First-principles data

Calculations on Al(CH3)3F* → Al(CH3)3* + F* on Pt(111) with harmonic transition-state theory on RPBE//rev-vdW-DF2 (remark: a bond is so stretched that an adsorbate may be little more than its pieces) yield a lg(k_fwd/s⁻¹) at 200 °C of -3.6, a lg(k_fwd/s⁻¹) at 300 °C of -0.8 and a lg(k_fwd/s⁻¹) at 400 °C of 1.2.

With LAK with a full core hole on r2SCAN geometries, we obtain for an O atom (neighbours Ga at 1.87 Å (which has 4 O), Ga at 1.92 Å (4 O), In at 2.33 Å (6 O), In at 2.34 Å (5 O); 2.58 Å from the defect) at an O vacancy (charge +2; the missing O was bonded to 2 In and 2 Ga; nearest metals Ga at 2.2 Å, Ga at 2.3 Å, In at 2.3 Å, In at 2.4 Å and Ga at 3.6 Å) in amorphous indium gallium oxide with an atomic In:Ga ratio of 3:1 (broadened by 1 eV, energy scale aligned to the experimental peak of ZnO) (remark: not checked against measurements; a learned potential made the glass) an O K-edge XANES peak height (absolute cross section, peak 1 of 3) of 1.26 Mb, an O K-edge XAS intensity at the top of peak 2 of 3 (as a cross section) of 0.64 Mb and an O K-edge NEXAFS cross section at the 3rd of 3 maxima of 0.40 Mb.

With LDA + Kubo-Greenwood on PBEsol geometries, we obtain for randomly placed F atoms on Ir sites in Ir (Fm-3m) (2.9 per 100 lattice sites, atoms at rest, averaged over directions) (remark: many defects may have changed form on relaxing; not fully relaxed) a residual resistivity ρ_0 of 14.3 μΩ-cm and a residual resistivity per unit defect concentration of 5.0 μΩ cm per % of sites.

Calculations on Ge on Si's site next to interstitial Cu in α-quartz SiO2 (P3221) (charge +2, spin 1/2, about C1 symmetry, nucleus: Cu with 4 O at 1.88 to 2.24 Å, part of the defect and with the most spin) with PBEsol on HSE06 geometries (remark: not checked against measurements) yield an e²Qq/h for ⁶³Cu of -51.3 MHz.

With PBEsol on HSE06 geometries, we obtain for the Y–B complex (Y(Al)–B(Al)) in wurtzite AlN (charge -1, spin 1/2, about Cs symmetry, nucleus: Al with 4 N at 1.88 to 1.92 Å and 1 B at 2.39 Å, 2.39 Å from the atom with the most spin, mean of 2 alike) an integrated spin magnetization in the atom's Voronoi volume of 0.071 electrons.

With r2SCAN+rVV10, we obtain for the 6-cation-layer rutile (P42/mnm) TiO2(110) slab in vacuum (unpassivated slab, 2×1 in-plane supercell, 1 Al in place of Ti and 1 H interstitial per 38 Å², dopants in the outermost cation plane) (remark: this method missed its lab check) a dopant site energy relative to the mid-film position (negative = more stable) of -0.207 eV per Al.

Calculations on a Ga atom (neighbours O at 1.90, 1.93, 2.00 and 2.08 Å; H at 1.63 Å; nearest metal Ga at 2.85 Å; 1.63 Å from the defect) at interstitial H (charge -1; as H on metal; nearest metals Ga at 1.6 Å, Ga at 1.6 Å, Ga at 2.9 Å, Ga at 3.0 Å and Ga at 3.3 Å) in amorphous gallium zinc oxide with an atomic Ga:Zn ratio of 5:1 with r2SCAN (remark: not checked against measurements; a learned potential made the glass; usually not the lowest form at this charge; without the cell's charged background, about 0.2 eV higher per unit of positive charge; with the core hole its sign may differ) yield an initial-state chemical shift of the Ga 1s binding energy from its mean in the defect-free film of 0.21 eV and an initial-state Ga 1s core-level binding energy shift relative to the same atom in the defect-free structure of 0.17 eV.

With RPBE, we obtain for a Ga dangling bond with two As and one O back-bond near the Al2O3/Ga-terminated GaAs(001) interface (0.8 Å into the GaAs from interface 1, the upper cation-terminated (001) face of GaAs against Al2O3, total charge 0, reaction: among the atoms of Ga-H + HF, a step that breaks Ga-H, Al-O, Al-O, O-Al and F-H and forms Ga-O, O-Al, O-Al, Al-F, Al-F, Al-O, Al-O and H-H) (remark: one path at one site in one model; the start is hardly a minimum; not checked against measurements) a ΔE_IS relative to a lone neutral passivated DB and HF gas of 1.43 eV.

Calculations on the Sc–C complex (Sc(Hf)–C(O)) in ZrHfO4 (Pc) (polar orthorhombic phase, Hf and Zr in alternate (001) planes, charge +2, spin 1/2, on the O site with 1 Hf and 2 Zr at a mean 2.11 Å, about C1 symmetry, nucleus: Zr with 7 O at 2.09 to 2.26 Å, 3.21 Å from the atom with the most spin) with r2SCAN on HSE06 geometries (remark: the isotropic part is numerically unsure by about 3 MHz; the isotropic part lacks core polarization; in a test radical the isotropic part was over 25% off the all-electron value) yield an isotropic component of the ⁹¹Zr hyperfine tensor of -15.2 MHz.

With r2SCAN on HSE06 geometries, we obtain for an oxygen divacancy (Va(O)–Va(O)) in β-Ga2O3 (charge +1, spin 1/2, on the O site with 3 Ga at a mean 1.91 Å and the O site with 3 Ga at a mean 1.87 Å, about C1 symmetry, nucleus: O with 3 Ga at 1.85 to 1.95 Å, 1.9 Å from the atom with the most spin) (remark: this charge is never the stable one; in a test radical the isotropic part was over 25% off the all-electron value) an isotropic ¹⁷O HFCC of -24.6 MHz and an A_dip(¹⁷O) (A∥ = A_iso + 2A_dip) of -6.54 MHz.

With PBE0-D3(BJ)//ωB97X-D3(BJ), we obtain for the gas-phase dissociative electron attachment e⁻ + VH(vinyl)3 → VH(vinyl)2⁻ (rearranged) + C2H3 (remark: not checked against measurements) a thermochemical onset at 0 K of 1.03 eV.

With r2SCAN + Landauer transport, we obtain for Ag at the (20-21)[1-210] symmetric tilt grain boundary in hcp Ru (substituting for Ru, 4.18 solute atoms per nm²) (remark: this method missed its lab check on pure metals' clean boundaries; may not be converged) a solute-induced increase in specific grain boundary resistance of 0.239 fΩ m², an AR of 0.706 fΩ m², a mean electron reflectance of 51.4 % and a Landauer conductance per unit area of 0.7291 ×10¹⁵ S/m².

Calculations on a surface O atom (bonded to Hf, and to Si of the adsorbate; level with the adsorbate-free surface's top heavy atom) beside the adsorbed product of the step O-SiH2(NHtBu)* + H2O → O-SiH2(OH)* + tBuNH2 (earlier: SiH2(NHtBu)2 binds at O-H and loses NHtBu as tBuNH2) on hydroxylated monoclinic HfO2(-111), with 2.3 terminal OH and 2.3 bridging OH per nm² (coverage 0.76 per nm²) with HSE06 ΔSCF on r2SCAN+rVV10 geometries (remark: its lab check passed, but had no case like this; the product may have lower forms) yield a BE(O 1s) relative to E_vac of the surface prior to adsorption (single-line experimental calibration) of 535.34 eV and an O 1s binding energy shift relative to the substrate peak of 0.15 eV.

With LAK on r2SCAN geometries, we obtain for an In atom (bonded to 5 O; 3.65 Å from the defect) at interstitial H (charge -1; as H on metal; nearest metals In at 1.8 Å, Zn at 2.2 Å, In at 2.8 Å, In at 3.2 Å and In at 3.2 Å) in amorphous In-Ga-Zn oxide (In:Ga:Zn = 10:1:1) (remark: such values missed their lab check, which had only other elements; a learned potential made the glass; usually not the lowest form at this charge; includes a lasting rearrangement of the glass) a ¹¹⁵In quadrupolar coupling constant C_Q of 319 MHz.

With TASK, we obtain for F on N's site near the interface of Si3N4 on the polar faces of GaN (1.2 Å into the GaN from interface 1, the Ga face, (0001), of GaN against Si3N4) (remark: one site in one model; a metastable level in HSE06; the same calculation in HSE06 missed its lab check) a defect transition level (+2/+1) above E_V of GaN of 2.72 eV and a defect transition level (+1/0) above E_V of GaN of 1.96 eV.

Calculations on the C–Ga complex (C(i)–Ga(Si)) in 4H-SiC (4H polytype, charge 0, spin 1/2, on the quasi-cubic site of Si, about Cs symmetry, nucleus: C with 4 Si at 1.88 to 1.91 Å, 2.72 Å from the atom with the most spin, mean of 2 alike) with HSE06 yield an isotropic ¹³C hyperfine coupling constant of 47.1 MHz, a ¹³C anisotropic hyperfine parameter b (A∥ = a + 2b) of 4.37 MHz, an integrated spin magnetization in the atom's Voronoi volume of 0.046 electrons, a s-projected spin magnetization within the atom's PAW sphere of 0.007 electrons and an atomic p spin population ρ_p (PAW sphere) of 0.024 electrons.

Calculations on wurtzite AlN with Ca on 16.7% of the cation sites and Zr on 16.7% of the cation sites ((0001) film at -3% biaxial strain, one quasi-random Al32Ca8Zr8N48 cell, lowest unconstrained path found for polarization reversal in 48 formula units) with LDA (remark: not checked against measurements) yield a ferroelectric switching barrier of 40.7 meV per formula unit.

With HSE06 on r2SCAN geometries, we obtain for a Ga atom (neighbours O at 1.78, 1.81 and 1.90 Å; H at 1.67 Å; nearest metal Ga at 3.09 Å; 1.67 Å from the defect) at an O vacancy holding one H (charge +1; as H on metal; the missing O was bonded to 2 In and 1 Ga; nearest metals Ga at 1.9 Å, In at 1.9 Å, In at 2.5 Å, Ga at 2.9 Å and Zn at 3.0 Å) in amorphous InGaZnO_x (In/Ga/Zn molar ratio 2/3/1) (remark: such values missed their lab check; a learned potential made the glass; the sign means little, as η is near 1) a ⁷¹Ga quadrupolar coupling constant C_Q of -26.9 MHz and an EFG asymmetry parameter η of 0.92.

Calculations on an O atom (bonded to 3 In and 1 Zn at 2.09 to 2.21 Å) in amorphous indium zinc oxide with an atomic In:Zn ratio of 2:1 (melt-quench model no. 5, without defects) with r2SCAN (remark: such values missed their lab check; a learned potential made the glass) yield a ¹⁷O QCC (C_Q) of 2.53 MHz and an EFG asymmetry parameter η of 0.36.

Calculations on P at an interstitial site in Si2CN4 (Aea2) with HSE06 (remark: a lower state may be missing; the host's gap may be too narrow; this method missed its lab check) yield a trap level E_t − E_v (+3/+1) of 0.92 eV, a trap depth E_c − E_t (+3/+1) of 4.87 eV, a trap level E_t − E_v (+1/0) of 2.28 eV, a trap depth E_c − E_t (+1/0) of 3.50 eV, a trap level E_t − E_v (0/-1) of 2.74 eV and a trap depth E_c − E_t (0/-1) of 3.04 eV.

Calculations on Ni replacing Al in sapphire (Al2O3) (total spin moment of 2 μB in the -1 charge state and 1 μB in the -2 charge state) with HSE06 (remark: such values missed their lab check) yield a PL band width W(0 K) for hole capture by the -2 state of 0.69 eV.

With r2SCAN with a full core hole, we obtain for an O atom (neighbours Ga at 1.85 Å (which has 4 O), Ga at 1.90 Å (4 O), Zn at 1.94 Å (4 O); 2.88 Å from the defect) at an O vacancy (charge +2; the missing O was bonded to 1 Ga and 3 Zn; nearest metals Zn at 2.1 Å, Ga at 2.3 Å, Zn at 2.5 Å, Zn at 2.7 Å and Zn at 2.9 Å) in amorphous gallium zinc oxide with an atomic Ga:Zn ratio of 1:2 (broadened by 1 eV, energy scale aligned to the experimental peak of ZnO) (remark: not checked against measurements; a learned potential made the glass; includes a lasting rearrangement of the glass) an O K-edge XANES peak height (absolute cross section, peak 1 of 2) of 1.55 Mb and an O K-edge XAS intensity at the top of peak 2 of 2 (as a cross section) of 0.70 Mb.

Calculations on the reaction Rh(EtCp)* + H* → Rh* + EtCpH* on Rh(211) (EtCpH: 1-ethylcyclopentadiene) with harmonic transition-state theory on optB88-vdW//rev-vdW-DF2 (remark: the same calculation in rev-vdW-DF2 missed its lab check on barriers; an adsorbate's ring lies on the surface, and has nearly left its metal; the saddle is only one stage's, and another may be higher; DFT didn't follow the whole path; the saddle is mainly another motion than the bond's breaking) yield a log10 of the forward reaction rate per site in s⁻¹ at unit coverages and 200 °C of -0.4, a log10 of the forward reaction rate per site in s⁻¹ at unit coverages and 300 °C of 1.8 and a log10 of the forward reaction rate per site in s⁻¹ at unit coverages and 400 °C of 3.3.

With RPBE//rev-vdW-DF2, we obtain for splitting of chemisorbed COH into adsorbed CO and a hydrogen adatom on Al-terminated NiAl(100) (remark: not checked against measurements) an energy change of the surface reaction, each species adsorbed on its own of -0.93 eV.

Calculations on the Zr-O hydrolysis step in acidic wet etching of ZrO2 (modeled by the Zr(OH)3-OZr(OH)3 cluster) with aqueous H3O⁺ (no further explicit waters, etchant at 1 mol/L, hydrolysis) with ωB97M-V/SMD//B3LYP-D4 (remark: this method missed its lab check; includes the metal's uptake of water; the metal may hold too few waters; with so few waters the separated reactants lie too high, so the etchant seems too reactive; forms with a further bridge, which can be much lower, were left out) yield a reactant-complex free energy at 25 °C, referenced to the free reactants of -90.1 kJ/mol, a transition-state Gibbs energy with respect to the separated reactants (Zr–O scission, 25 °C) of -29.0 kJ/mol and a product-complex free energy at 25 °C, referenced to the free reactants of -30.1 kJ/mol.

Calculations on an O atom (bonded to 4 Zn; 3.87 Å from the defect) at interstitial H (charge +1; as a hydroxyl; nearest metals Zn at 2.4 Å, Ga at 2.5 Å, Zn at 2.6 Å, Ga at 2.6 Å and Zn at 2.8 Å) in amorphous Ga-Zn oxide (Ga:Zn = 1:5) with r2SCAN (remark: such values missed their lab check; a learned potential made the glass) yield a ¹⁷O QCC (C_Q) of 4.26 MHz and an EFG asymmetry parameter η of 0.24.

Calculations on the reaction Si-CH3 + CH3OH → Si-OCH3 + CH4 of one molecule with one Si-CH3 bond in amorphous organosilicate dielectric (SiCOH) averaging 0.33 methyl groups per silicon atom (simulated as Si30C10O55H30) (a single 1.83 Å bond, picked for its low TS energy, between the attacked Si (bound to 3 O, 1 C) and the leaving C (bound to 3 H, 1 Si, angles to the bond 108°, 112°, 113°)) with PBE0-D3(BJ) on r2SCAN+rVV10 geometries (remark: the same calculation in r2SCAN+rVV10 missed its lab check on reaction energies; the glass is a bond-switching model) yield an overall reaction energy from the separated molecule and glass to the reacted glass and gaseous by-product (negative if exothermic) of -1.19 eV.

Calculations on the aqueous cleavage of the Si-N bond of Si(NHSiH3)(OH)2-NHSiH3 (a cluster model of silicon nitride) by two HF (3 further explicit waters, etchant at 1 mol/L, its parts already together, associative path) with PBE0-D3(BJ)/SMD//B3LYP-D4 (remark: this method missed its lab check; ωB97M-V's Si-N barriers are far below those from measured etch rates) yield an overall free-energy barrier ΔG‡ (25 °C, largest climb from the reactants or any earlier minimum) of 49.1 kJ/mol and a per-bond log10 TST rate (rate in s⁻¹) for 1 M preassociated etchant at T = 25 °C of 4.2.

Calculations on a Ge atom (bonded to 3 Ge at 2.46 to 2.51 Å; 0.0 Å from the defect's centre; 2.0 Å into the Ge from the interface) at a Ge dangling bond (backed by three Ge) (charge -1; 2.0 Å into the Ge from the interface) in a stack of GeO2/Ge(001) (model 2) with r2SCAN ΔSCF on HSE06 geometries (remark: atoms' shifts narrowly missed their lab check; one small model of the interface) yield a Ge 2p core-level shift (CLS) referenced to the same atom in the defect-free cell of -1.01 eV.

Calculations on randomly placed F atoms on N sites in Ta2N (P-3m1) (3.0 per 100 lattice sites, or 9% of the N sites) with LDA on PBEsol geometries (remark: many defects may have changed form on relaxing) yield a Fermi-level DOS per atom of 0.43 states/(eV atom).

With r2SCAN ΔSCF, we obtain for an O atom (neighbours Ga at 1.89 Å (which has 5 O), Zn at 1.99 Å (4 O), Zn at 1.99 Å (4 O), Zn at 2.00 Å (4 O)) in amorphous InGaZnO_x (In/Ga/Zn molar ratio 1/3/2) (melt-quench model no. 8, without defects) (remark: not checked against measurements; a learned potential made the glass) a ΔBE(O 1s) relative to the O mean in the defect-free film of -0.21 eV.

Calculations on a surface Cu atom (bonded to 9 Cu, and to C and W of the adsorbate; 0.2 Å above the adsorbate-free surface's top heavy atom; one of 2 alike) beside the adsorbed product of the step W(CO)5* → W(CO)4* + CO* (earlier: W(CO)6 dissociates at its bond to CO) on clean Cu(111) (adsorbed at an areal density of 1.14/nm²) with r2SCAN on r2SCAN+rVV10 geometries (remark: the product may have lower forms) yield a net Bader charge of the copper atom in the ground state of 0.07 e, a Bader charge on core-ionised Cu, counting the hole's positive charge of 0.57 e and an initial-state Cu 2p3/2 CLS range over like atoms (max − min) of 0.14 eV.